| Formula | Symmetry | System | Functional | Remark | Result | experiment |
|---|---|---|---|---|---|---|
| zinc-blende CdTe | F-43m | +4.5% shear strain between [001] and [110] | GGA-PBEsol | - | calculated electronic band gap 0.53 eV | unstrained CdTe (zinc blende, F-43m): band gap 1.5 eV |
| V4Rh | C2/m | - | HSE06 | - | volume per atom 13.0 Å³ per atom | - |
| Mo2WTa | #65 | - | optB86b-vdW | - | density of states N(E) averaged over approximately EF ± 0.2 eV 0.438 states/eV per atom; ⟨vF⟩ 7.273 10⁵ m/s | - |
| ZnMg3O4 | #65 | +3.6% (001) biaxial strain | MS1 | - | strain energy Es 26.76 meV/atom; average of the two in-plane principal stresses (tension taken as positive) 11.88 GPa | - |
| Rb2BrI | #166 | - | AM05 | - | calculated smallest valence-to-conduction band gap at the same k-point 3.820 eV | - |
| Ga2Ca2O5 | #46 | - | MACE-MPA-0+D3(BJ) (machine-learned potential) | - | volume per atom 12.3 Å³ per atom | - |
| Zr2Sn | I4/mcm | - | PET-MAD-S 1.6 (machine-learned potential) | - | lowest Γ-point phonon frequency excluding acoustic modes (imaginary reported as negative) 48.67 cm^-1 | - |
| AlAcSrO4 | #107 | - | r²SCAN | - | conduction-band effective mass 0.54 m_e | - |
| Al3Mo2 | #83 | - | r²SCAN | - | volume per atom 15.1 Å³ per atom | - |
| K2Ag2ThS4 | C2/m | +1.6% uniaxial strain along [100] | GGA-PBEsol | without LO-TO splitting | top zone-centre optical mode 281 cm^-1 | - |
| ZnCa2Si | #38 | - | GGA-PBEsol | - | Poisson's ratio νH in the Hill approximation 0.231; isotropic aggregate VP 5.320 km s⁻¹; polycrystalline shear wave velocity 3.148 km s⁻¹; Debye temperature from elastic constants 357.7 K | - |
| Al4TeSeS2 | #160 | at 1 GPa | HSE06+D3(BJ) | - | calculated smallest valence-to-conduction band gap at the same k-point 2.062 eV | - |